First-principles data

compound	symmetry	case	functional	remark	result
orthorhombic V₆Te₃Se	Amm2	-	PET-OMat-S (machine-learned potential)	doubtful: it includes the strain energy of another functional's geometry	heat of formation -0.26 eV/atom
zinc-blende BePo	F-43m	(110) surface, 8.2 Å film	LAK	-	CBM depth below vacuum 2.92 eV
tetragonal TiTaMoAl(110) slab	P4mm	6.9 Å thin film	r2SCAN	-	mean nearest-neighbor separation 2.706 Å; slab thickness between the outermost nuclei 4.890 Å; minimum distance between any two atoms 2.649 Å
tetragonal V₃Ag₂(110) slab	I4/mmm	4.2 Å thin film	r²SCAN+SOC	-	work function Φ 4.36 eV
tetragonal Ti₃Ni₂(101) slab	P4/mmm	8.7 Å thin film	r2SCAN	doubtful	magnetic moment 0.30 μB/atom
rhombohedral Sc₄Pt₂AuAg(112̄0) slab	R3̄m	11.7 Å thin film	r2SCAN	-	surface energy 1.23 J m⁻²
tetragonal Mg₃Si₂	P4/mbm	As replacing Si (As(Si)), 1/16 substitution	PET-MAD-S 1.6 (machine-learned potential)	-	ΔE_sub -0.81 eV
orthorhombic Ta₅Mo	Cmmm	-	HISS	-	theoretical energy band gap 0.00 eV
tetragonal Ga₂AlBAs₄	P4̄2m	Be replacing Al (Be(Al)), 1/8 substitution	HSE06	-	theoretical widest band gap in the vicinity of the Fermi level 1.147 eV; theoretical E_LUMO − E_HOMO 0.000 eV
tetragonal In₃Ga₂N₅	I4̄m2	Cd replacing In (Cd(In)) (site 2 of 2), 1/15 substitution	r²SCAN+D3(BJ)	-	theoretical widest band gap in the vicinity of the Fermi level 0.395 eV; theoretical E_LUMO − E_HOMO 0.000 eV
monoclinic SnSi₂Ge₃	Cc	neutral interstitial Sn (Snᵢ), 36-atom supercell, referenced to the pure elements	r²SCAN+rVV10	doubtful	formation energy E_f 4.35 eV
trigonal Cs₂CaCdI₆	P3̄m1	-	PBEsol+D3(BJ)	doubtful: it includes the strain energy of another functional's geometry	heat of formation -1.62 eV/atom
orthorhombic AgCu₂PS₄	Pmn2₁	Au replacing P (Au(P)), 1/4 substitution	PBEsol	-	ΔE_sub 2.63 eV
Ca2CuZn4Si3	C222	Sb substituting for Si (4-fold site), 1 in 9	PBEsol	-	ΔE_sub -0.10 eV
trigonal HfPt₂O₆	P3̄1m	-	vdW-DF3-opt2	-	theoretical minimum direct band gap 1.650 eV
orthorhombic NaLiCuAs	Ama2	-	PBEsol	-	incompressibility 38 GPa
tetragonal Co₂AgCu	I4/mmm	-	EAM (force field)	doubtful: it relaxed to a cell whose proportions differ from the given one's by over 8%	min. optical phonon freq. at Γ (imag. as negative) 130.9 cm-1
rhombohedral perovskite BiAlO₃	-	In replacing Al (In(Al)), 1/8 substitution	M08-HX	-	theoretical widest band gap in the vicinity of the Fermi level 7.026 eV; theoretical E_LUMO − E_HOMO 7.026 eV
tetragonal Sr₂Rh₃AgSb₄	P4̄m2	neutral Rh on the Sb site (Rh(Sb)) (site 2 of 3), 30-atom supercell, referenced to the pure elements	r2SCAN	-	formation energy E_f 1.42 eV
orthorhombic Sr₂Mn₄Si₃Ge	Amm2	-	r2SCAN	-	average volume per atom 19.9 Å³ per atom
rhombohedral LiLa₂FeO₆	R3̄	neutral missing La atom (v(La)), 40-atom supercell, referenced to the pure elements	r²SCAN+rVV10	not the ground state; doubtful: it includes the strain energy of another functional's geometry	formation energy E_f 14.11 eV
hexagonal Ti₂Cu₃Al	P6₃/mmc	neutral missing Ti atom (v(Ti)), 36-atom supercell, referenced to the pure elements	SOGGA	doubtful: it includes the strain energy of another functional's geometry	formation energy E_f 2.66 eV
trigonal CsK₂ScP₂O₈	P3̄m1	neutral Cs on the K site (Cs(K)), 28-atom supercell, referenced to the pure elements	PET-OMat-S (machine-learned potential)	-	formation energy E_f 0.59 eV
monoclinic Ti₄TaRu(010) slab	C2/m	6.7 Å thin film	r²SCAN+D3(BJ)+SOC	doubtful: it includes the strain energy of another functional's geometry	surface energy 2.68 J m⁻²